Simulation summary

Q: What does optB88-vdW//r2SCAN+rVV10 give for the reaction O-H* + GaCl3 → O-GaCl2* + HCl on amorphous HfO2 with 6.7 OH per nm² (1.19 nm² cell) (remark: r2SCAN+rVV10 missed its lab check on barriers; a lower path may exist; includes a surface proton's move; one patch of a glass that a learned potential made; the products lie above the transition state; the saddle covers only an earlier part of the step)?
A: The activation barrier (from the adsorbed state) is 1.10 eV.